{"formula": "amorphous WO3 with an OH density of 4.1 nm⁻², as a model of native W oxide", "case": "dichlorobis(cyclopentadienyl)hafnium adsorbed, 1.46 nm² of surface per supercell", "xc": "r2SCAN+rVV10", "remark": "one patch of a glass that a learned potential made", "nearest-neighbor distance from the molecule's Cl to surface H [Å]": 2.12, "net charge of the adsorbed molecule by Bader charge analysis [e]": 0.10}
{"formula": "TiN(111) + 1 ML O (next-layer N sites) + 1/3 ML H (on O)", "case": "HfCl4 adsorbed on a full inhibitor layer of trimethoxy(propyl)silane (bound by Si(nPr)(OMe)3 + H* → SiC5H13O2* + CH4O; 1.8 per nm²), less one molecule per cell,, 1.62 nm² of surface per supercell", "xc": "r2SCAN+rVV10", "nearest-neighbor distance from the molecule's Cl to surface H [Å]": 1.95, "nearest-neighbor distance from the molecule's Hf to surface O [Å]": 2.00, "height of the precursor Hf atom above the topmost heavy atom of the undisturbed layer [Å]": -1.4, "net charge of the adsorbed molecule by Bader charge analysis [e]": -0.14}
{"formula": "amorphous Al2O3 surface bearing 7.2 OH groups per nm²", "case": "MoO2Cl2 adsorbed on a full inhibitor layer of 2,2,6,6-tetramethyl-3,5-heptanedione (enol) (bound by Hthd + OH* → C11H19O2* + H2O; 1.8 per nm²), less one molecule per cell,, 1.11 nm² of surface per supercell", "xc": "r2SCAN+rVV10", "remark": "one patch of a glass that a learned potential made; the slab has a lower form", "nearest-neighbor distance from the molecule's Cl to surface H [Å]": 2.34, "nearest-neighbor distance from the molecule's O to surface H [Å]": 1.88, "nearest-neighbor distance from the molecule's Mo to surface O [Å]": 2.09, "height of the precursor Mo atom above the topmost heavy atom of the undisturbed layer [Å]": -2.3, "net charge of the adsorbed molecule by Bader charge analysis [e]": -0.21}
{"formula": "Cu2O(100) model of the Cu native oxide, with 5.6 bridging OH sites per nm²", "case": "HfCl4 adsorbed on a full inhibitor layer of 3-hexyne (bound by hexyne + H* → C6H11*; 2.8 per nm²), less one molecule per cell,, 1.43 nm² of surface per supercell", "xc": "r2SCAN+rVV10", "nearest-neighbor distance from the molecule's Cl to surface H [Å]": 2.32, "nearest-neighbor distance from the molecule's Hf to surface O [Å]": 2.11, "height of the precursor Hf atom above the topmost heavy atom of the undisturbed layer [Å]": -2.1, "net charge of the adsorbed molecule by Bader charge analysis [e]": -0.12}